First-principles data

| Compound | Symmetry | Theory | Remark | Result |
|---|---|---|---|---|
| Cs$_{2}$Rb$_{3}$KBr$_{6}$ | Cmmm | r²SCAN | - | Voigt–Reuss–Hill shear modulus 9.32 GPa; VRH Young's modulus 23.54 GPa; highest phonon frequency at q = 0 for the cell used in the calculation 98.40 cm⁻¹; mixing enthalpy with respect to P4/mmm CsRbBr$_{2}$ and P4/mmm RbKBr$_{2}$ 8.092 meV/atom; Poisson's ratio (Voigt–Reuss–Hill average) 0.264; longitudinal wave velocity of the polycrystalline aggregate 2.712 km/s |
| La$_{2}$BC$_{3}$ | Amm2 | SevenNet-0 (machine-learned potential) | - | Voigt–Reuss–Hill shear modulus 27.89 GPa; VRH Young's modulus 75.67 GPa; highest phonon frequency at q = 0 for the cell used in the calculation 1737 cm⁻¹; Poisson's ratio (Voigt–Reuss–Hill average) 0.357; longitudinal wave velocity of the polycrystalline aggregate 4.940 km/s; polycrystalline transverse sound velocity 2.331 km/s |
| Ta4RuNi | I422 | MACE-MPA-0 (machine-learned potential) | - | Voigt–Reuss–Hill shear modulus 63.63 GPa; VRH Young's modulus 174.8 GPa; elastic stiffness constant C$_{11}$ 317.0 GPa; elastic stiffness constant C$_{12}$ 209.8 GPa; elastic stiffness constant C$_{13}$ 169.2 GPa; elastic stiffness constant C$_{33}$ 343.4 GPa |
| PtPdSi$_{2}$ | Pmn2$_{1}$ | PET-OMAD-S (machine-learned potential) | - | Voigt–Reuss–Hill shear modulus 63.96 GPa; VRH Young's modulus 170.8 GPa |
| Na2H6SeSO10 | P1 | r²SCAN | - | Voigt–Reuss–Hill shear modulus 12.95 GPa; VRH Young's modulus 33.62 GPa; mixing enthalpy with respect to Cc NaH$_{3}$SO$_{5}$ and Cc NaH$_{3}$SeO$_{5}$ 0.535 meV/atom; Poisson's ratio (Voigt–Reuss–Hill average) 0.298; longitudinal wave velocity of the polycrystalline aggregate 4.314 km/s; polycrystalline transverse sound velocity 2.313 km/s |
| Mg$_{4}$Zn$_{3}$O$_{7}$ | R-3m | MACE-MPA-0 (machine-learned potential) | - | Voigt–Reuss–Hill shear modulus 84.03 GPa; VRH Young's modulus 214.9 GPa; elastic stiffness constant C$_{11}$ 295.6 GPa; elastic stiffness constant C$_{12}$ 101.3 GPa; elastic stiffness constant C$_{13}$ 88.57 GPa; elastic stiffness constant C$_{33}$ 307.1 GPa |
| ordered Sc$_{0.5}$Ga$_{0.25}$Al$_{0.25}$N | P4/mmm | MACE-MPA-0 (machine-learned potential) | - | Voigt–Reuss–Hill shear modulus 123.6 GPa; VRH Young's modulus 306.8 GPa; elastic stiffness constant C$_{11}$ 417.2 GPa; elastic stiffness constant C$_{12}$ 71.65 GPa; elastic stiffness constant C$_{13}$ 131.4 GPa; elastic stiffness constant C$_{33}$ 286.9 GPa |
| Sc$_{2}$BiO$_{4}$Br | P4/mmm | MACE-MPA-0 (machine-learned potential) | - | Voigt–Reuss–Hill shear modulus 26.26 GPa; VRH Young's modulus 71.26 GPa; elastic stiffness constant C$_{11}$ 151.7 GPa; elastic stiffness constant C$_{12}$ 83.65 GPa; elastic stiffness constant C$_{13}$ 41.25 GPa; elastic stiffness constant C$_{33}$ 125.5 GPa |
| Ti$_{8}$CN$_{3}$ | Cmmm | PET-OMat-S (machine-learned potential) | - | Voigt–Reuss–Hill shear modulus 120.7 GPa; VRH Young's modulus 300.0 GPa; Poisson's ratio (Voigt–Reuss–Hill average) 0.243; longitudinal wave velocity of the polycrystalline aggregate 8.609 km/s; polycrystalline transverse sound velocity 5.017 km/s; Debye temperature from elastic constants 711.8 K |
| ordered TiSi$_{0.5}$Ge$_{0.5}$ | C2/m | PET-OMAD-S (machine-learned potential) | - | Voigt–Reuss–Hill shear modulus 54.60 GPa; VRH Young's modulus 142.5 GPa |
| ordered In$_{0.5}$Ga$_{0.5}$Sb | P3m1 | GGA-PBEsol | doubtful | Voigt–Reuss–Hill shear modulus 23.99 GPa; VRH Young's modulus 61.29 GPa; elastic stiffness constant C$_{11}$ 79.70 GPa; elastic stiffness constant C$_{12}$ 31.03 GPa; elastic stiffness constant C$_{13}$ 23.54 GPa; elastic stiffness constant C$_{33}$ 98.23 GPa |
| InGaBP3 | P3m1 | PET-OMat-S (machine-learned potential) | - | Voigt–Reuss–Hill shear modulus 37.50 GPa; VRH Young's modulus 97.32 GPa; elastic stiffness constant C$_{11}$ 124.7 GPa; elastic stiffness constant C$_{12}$ 47.65 GPa; elastic stiffness constant C$_{13}$ 48.75 GPa; elastic stiffness constant C$_{33}$ 196.3 GPa |